According to RPBE ΔSCF on r2SCAN+rVV10 geometries, a Cl atom (bonded to Mo, and to Rh of the surface; one of 2 alike) of intact adsorbed MoCl5 on clean Rh(111) surface (surface coverage 1.01 nm⁻²) (remark: its lab check passed, but had no case like this; includes a rearrangement of the slab) has a Cl 2p3/2 core-level binding energy (CLBE, Fermi-level reference, aligned to one measured peak) of 198.46 eV.

According to HSE06 ΔSCF on r2SCAN+rVV10 geometries, a Cl atom (bonded to Cu of the surface) of reacted Si(nPr)Cl3 (split into C3H7Cl2Si (on Cu and O) and Cl (on Cu)) on clean Cu2O(111) surface (surface coverage 0.81 nm⁻²) (remark: its lab check passed, but had no case like this; another termination may be more stable; the surface is metastable, as it has a lower form; includes a rearrangement of the slab; other products may be lower) has a Cl 2p3/2 BE (vs. E_vac of the adsorbate-free surface, one-point calibration to experiment) of 203.08 eV.

According to HSE06 ΔSCF on r2SCAN+rVV10 geometries, a Cl atom (bonded to Cl) of intact adsorbed Cl2 on clean AlN(10-10) surface (surface coverage 1.08 nm⁻²) (remark: its lab check passed, but had no case like this; at best metastable, as a reacted form is lower) has a Cl 2p3/2 BE (vs. E_vac of the adsorbate-free surface, one-point calibration to experiment) of 202.28 eV.

At the RPBE ΔSCF on r2SCAN+rVV10 geometries level, a Cl atom (bonded to Mo, and to Ta of the surface; Cl-Mo 2.52 Å, Cl-surface Ta 2.46 Å; one of 2 alike) of intact adsorbed MoCl5 on adsorbate-free cubic-phase TaN(100) with structural distortion (surface coverage 0.65 nm⁻²) (remark: its lab check passed, but had no case like this; the thin slab distorts; the surface is metastable, as it has a lower form; may be in another magnetic state; the slab is probably too thin, so it may be 0.4 eV off) shows a Cl 2p3/2 core-level binding energy (CLBE, Fermi-level reference, aligned to one measured peak) of 199.05 eV.